gaseous IrF5; PBE0-D3(BJ); μ: 1.26 D; orbital energy of the HOMO: -9.49 eV; calculated HOMO/LUMO gap, ΔE_H-L: 3.00 eV; ZPE correction to the electronic energy: 29.1 kJ mol⁻¹; standard absolute molar entropy, 298 K: 371 J/(mol K); strongest infrared absorption peak, harmonic wavenumber: 684 cm-1
initially clean, siloxane-terminated α-quartz SiO2(0001) surface after adsorption of 2.8 HF molecules per nm², A = 1.44 nm² per surface cell; HSE06//r2SCAN+rVV10 (remark: a rebuilt layer, which a real surface needn't reach); change in vacuum level on surface modification, aligned to the potential in the slab interior: 0.13 eV
single Ir atom on unsupported 1H-phase WSe2 monolayer with one substitutional O at an upper-face Se site, saddle-point geometry for through-sheet diffusion; r2SCAN+rVV10 (remark: the saddle is unconfirmed); out-of-plane position relative to the sheet center plane: -0.69 angstrom; net Bader charge of Ir: -0.30 e; Hirshfeld spin moment of Ir: 0.02 μB; spin moment of the whole cell (N↑ − N↓): 1 μB; distance of closest approach between Ir and Se atoms: 2.37 angstrom; distance of closest approach between Ir and W atoms: 2.43 angstrom
gaseous GeCl3(NHMe), name: trichloro(methylamino)germane; ωB97M-V without VV10//ωB97X-D3(BJ); molecular dipole moment: 2.52 D
amorphous In-Zn oxide (In:Zn = 1:5), O atom (neighbours Zn at 1.89 Å (which has 3 O), Zn at 1.94 Å (3 O), Zn at 1.99 Å (4 O), In at 2.23 Å (6 O); 3.45 Å from the defect) at an O vacancy (charge +2; the missing O was bonded to 4 Zn; nearest metals Zn at 2.1 Å, Zn at 2.5 Å, Zn at 2.6 Å, Zn at 2.7 Å and Zn at 3.7 Å); LAK ΔSCF on r2SCAN geometries (remark: not checked against measurements; a learned potential made the glass; includes a lasting rearrangement of the glass; without the cell's charged background, about 0.2 eV higher per unit of positive charge); O 1s BE shift vs. mean O BE of the defect-free film: 0.68 eV
atomic Cl adsorbed on W(110); rev-vdW-DF2; ΔE_ZPE,ads: 0.03 eV; net adsorbate charge (Bader partitioning of the electron density): -0.59 e; work function shift on adsorption at 1 adsorbate per 1.14 nm²: -0.11 eV; highest-frequency harmonic mode of the adsorbate: 244 cm-1
fluorite CaF2, nearest-neighbor H_i–F_i pair, charge 0, atom: Ca with 9 F at 2.29 to 2.85 Å and 1 H at 2.43 Å, 2.4 Å from the defect; PBEsol ΔSCF on r2SCAN geometries (remark: such values missed their lab check, which had only other elements); ΔE_B(Ca 2p) relative to the perfect crystal: 0.21 eV
HfO2, tetragonal, S.G. P42/nmc, 6.25% of cation sites occupied by Si, +3% biaxial strain relative to the polar phase's (111) plane, lowest-energy orientation for this phase, one Hf30Si2O64 SQS cell; r2SCAN+rVV10 (remark: this method missed its lab check; the tetragonal cell is distorted, and is tetragonal only on average); mean static relative permittivity at constant strain: 25.8; static ε_zz at fixed strain, z along the film normal and the fourfold axis at about 55° to z: 22.1; smallest eigenvalue of the static ε_r tensor at zero strain change: 19.6; intermediate principal static dielectric constant at constant strain: 24.9; maximum principal static dielectric constant, strain-clamped: 33.0
monoclinic HfO2 (P21/c), In on Hf's site, net spin 1 μB at charge 0 and 0 μB at charge -1; DD-r2SCAN (remark: the same atoms are lower as another defect); transition level ε(-/0) measured from the VBM: 1.03 eV; transition level ε(-/0) measured down from the CBM: 5.55 eV
amorphous gallium-zinc oxide (1:1 Ga:Zn), O vacancy (charge +1; the missing O was bonded to 2 Ga and 1 Zn; nearest metals Zn at 1.5 Å, Ga at 1.8 Å, Ga at 3.0 Å, Ga at 3.1 Å and Ga at 3.3 Å); HSE06 (remark: not checked against measurements; a learned potential made the glass); energy relative to the average of the states with one more and one fewer electron (positive means this form is never stable): 0.76 eV
AlCu (C2/m), Ni_Al defect, Al sublattice 4i, first neighbor Cu, first-neighbor distance 2.43 Å, cell choice β = 125°; PBEsol (remark: not checked against measurements); formation energy relative to the most stable Ni site in the extreme Cu-rich limit, where a native defect has zero formation energy: 1.16 eV; formation energy relative to the most stable Ni site in the extreme Al-rich limit, where a native defect has zero formation energy: 2.09 eV; E_f − E_f,min for Ni sites at mid-range chemical potentials: 1.63 eV
the reaction NiCp2* → Ni(cyclo[CCHCHCHCH])(Cp)* + H* on Ni/Si-terminated NiSi(111); harmonic transition-state theory on rev-vdW-DF2 (remark: this method missed its lab check on barriers); log10 of the forward rate coefficient in s⁻¹ at 200 °C: 4.0; log10 of the forward rate coefficient in s⁻¹ at 300 °C: 5.6; log10 of the forward rate coefficient in s⁻¹ at 400 °C: 6.7; log₁₀(k_−1/s⁻¹), reverse step, per site with θ = 1 for each reacting adsorbate, T = 300 °C: -11.3; log10 of the reactive sticking coefficient at 300 °C: 0.0
a shorted capacitor of tetragonal (P4mm) BaTiO3 (001) between Pt(001) electrodes, 17 cation planes thick, ending in TiO2, at -2% biaxial strain, fcc Pt strained to fit the film, abrupt single-domain model; LDA on r2SCAN+rVV10 geometries (remark: the same calculation in r2SCAN+rVV10 missed its lab check; sensitive to the k-mesh; carriers spilled into the film in r2SCAN+rVV10, so barriers and fields reflect a pinned band edge, not the interface; includes any change in the interface's bonding); change in electron Schottky barrier height on polarization reversal (P away from minus toward the electrode): 0.64 eV
inward diffusion of P at the Al-terminated RuAl(100) surface, 1.4 P atoms/nm², from its most stable site on the surface to that 2.15 to 4.3 Å deep; rev-vdW-DF2 (remark: not checked against measurements; the saddle leads to a state with a displaced host atom); pre-exponential factor k_0 of the rate coefficient at 300 °C: 1.7e+12 s⁻¹
diamond-cubic Ge (Fd-3m), interstitial Cu; r2SCAN with HSE06 band edges (remark: a lower state may be missing; this method missed its lab check); most positive stable charge state: 1 e; lowest stable charge state: 0.00 e
[1-100](33-62) symmetric tilt GB (tilt axis, then GB plane) in hcp Ru; LAK + Landauer transport (remark: the same calculation in r2SCAN missed its lab check); areal resistance: 0.554 fΩ m²; R̄: 45.9 %; Landauer conductance per unit area: 0.8288 ×10¹⁵ S/m²
interfacial Pd in the coincidence cell of Cu(111) on Ta-terminated trigonal Ta2N(0001), solute on an Cu site 3.2 Å from the interface, one per 0.72 nm², 13:9 cell match, 13.9° rotation, Ta2N strain -1.2% and -1.2%; r²SCAN (remark: not checked against measurements; an idealized interface, with no sites tried inside the Ta2N); segregation energy relative to a substitutional site in bulk Cu (negative = favorable segregation): -0.05 eV
fluorinated α-Al2O3(0001), with 15.3 F per nm², reaction Al* + 3 F* + SiCl4(g) → Al vacancy + AlF2Cl(g) + SiFCl3(g) at a top Al atom (originally bonded to 3 O and 3 F), 1.37 nm² cell; RPBE//r2SCAN+rVV10 (remark: r2SCAN+rVV10 missed its lab check on which materials etch); overall reaction energy, normalized per atom removed: 2.18 eV
zinc blende GaN with Er on 8.33% of the cation sites, stress-free, one quasi-random Ga44Er4N48 cell; r2SCAN+rVV10 (remark: not checked against measurements); total energy relative to the wurtzite structure: 24.8 meV per formula unit
bare TiN(100), C atom (bonded to H and 2 C, and to Ti of the surface; one of 2 alike) of intact adsorbed thiophene, coverage 0.86 per nm²; r2SCAN+rVV10; bond distance R(C–H): 1.09 angstrom; lower end of the C–C bond-length range: 1.36 angstrom; largest bonded C–C distance: 1.48 angstrom; distance from adsorbate C to the bonded surface Ti atom: 2.75 angstrom; vertical offset Δz from the highest non-H atom of the pre-adsorption surface: 2.4 angstrom
oxygen vacancy with incorporated hydrogen near the interface between amorphous Al2O3 and the amorphous SiO2 beneath it, depth in a-Al2O3 = 0.6 Å, relative to interface 1; HSE06 (remark: one site in one model; a lower structure may be missing; the passivant doesn't stay bonded at the defect; its depth differs with its charge; not checked against measurements); binding energy E_b referenced to an isolated H atom, positive for a bound state, with the defect charge unchanged at +2: 0.63 eV
Au2Ga2In (P63/mmc), r2SCAN-relaxed structure; LAK + Boltzmann transport with a constant mean free path (remark: the same calculation in r2SCAN missed its lab check); single-band carrier concentration at 295 K from the absolute value of the mean R_H: 10.9 ×10²² cm⁻³; Hall mobility at 295 K normalized to a 1 nm mean free path: 0.457 cm²/Vs
Pca2₁ Hf0.5Zr0.5O2 with 6.25% Te on the cation sites, zero stress, single Hf15Zr15Te2O64 SQS cell, homogeneous polarization switching with polar and spacer layers interchanged; r²SCAN (remark: not checked against measurements); ΔE(reversed − initial), same dopant site occupancy: -0.1 meV per formula unit; spontaneous polarization P_s (half the switched charge along c): 47.8 μC cm⁻²
bare Mo(110), diethyl disulfide adsorbed, 1.12 nm² cell; r2SCAN+rVV10; non-dissociative adsorption energy (negative if bound): -2.41 eV